Computed values

Within r2SCAN+rVV10, Re on W's site beside O on Se's site in free-standing monolayer 2H-WSe2 (remark: a lower bound, as the guest's own compounds aren't counted; not checked against measurements) is found to have a W-rich formation energy of the neutral defect, with Re and O chemical potentials set by hcp Re and gaseous O2 of -0.88 eV and a Se-rich formation energy of the neutral defect, with Re and O chemical potentials set by hcp Re and gaseous O2 of -1.69 eV.

Within r2SCAN+rVV10, an adatom of O on free-standing monolayer 2H-MoSe2 (remark: the same atoms are lower as another defect; not checked against measurements) is found to have a neutral-state formation energy with gaseous O2 as the reference phase of 0.31 eV.

Within r2SCAN+rVV10, vanadium on W's site in free-standing monolayer WS2 (2H) under 2% biaxial compression (remark: a lower bound, as the guest's own compounds aren't counted; not checked against measurements) is found to have a formation energy at q = 0 under tungsten-rich conditions with body-centered cubic vanadium as the V source of -0.04 eV and a formation energy at q = 0 under sulfur-rich conditions with body-centered cubic vanadium as the V source of -2.54 eV.

substitutional Mg on the Mo site in freestanding 2H-MoS2 monolayer was studied in HSE (remark: a lower bound, as the guest's own compounds aren't counted; not checked against measurements), where its Mo-rich formation energy for charge state q = 0, with magnesium supplied from its hcp metal equals 4.17 eV and its S-rich formation energy for charge state q = 0, with magnesium supplied from its hcp metal equals 1.25 eV.

an adatom of Cl on free-standing monolayer PdSe2 (pentagonal) was studied in HSE (remark: a hybrid suits the metal reservoir poorly; not checked against measurements), where its neutral-state formation energy with gaseous Cl2 as the reference phase equals 0.21 eV.

Cu on Te's site in free-standing monolayer 2H-MoTe2 was studied in r2SCAN+rVV10 (remark: a lower bound, as the guest's own compounds aren't counted; not checked against measurements), where its formation energy of the neutral defect, Mo-rich, relative to face-centred cubic Cu equals 2.67 eV and its formation energy of the neutral defect, Te-rich, relative to face-centred cubic Cu equals 3.00 eV.

Within rev-vdW-DF2, Nb_Hf in free-standing monolayer 1T-HfS2 (remark: a lower bound, as the guest's own compounds aren't counted; not checked against measurements) is found to have a formation energy at q = 0 under hafnium-rich conditions with body-centered cubic niobium as the Nb source of 2.29 eV and a formation energy at q = 0 under sulfur-rich conditions with body-centered cubic niobium as the Nb source of -2.43 eV.

germanium–nitrogen-vacancy complex, with germanium on the boron sublattice, in a free-standing hexagonal BN monolayer was studied in r2SCAN+rVV10 (remark: not checked against measurements), where its formation energy when neutral (from diamond-structure Ge, α-B and N2 gas) equals 8.42 eV.

Pt interstitial within a freestanding 1T-PtSe2 monolayer was studied in HSE (remark: the same atoms are lower as another defect; a hybrid suits the metal reservoir poorly; not checked against measurements), where its formation enthalpy of the neutral defect with respect to fcc Pt equals 2.76 eV, its E_form of the neutral defect, Pt-rich equals 2.76 eV and its E_form of the neutral defect, Se-rich equals 4.31 eV.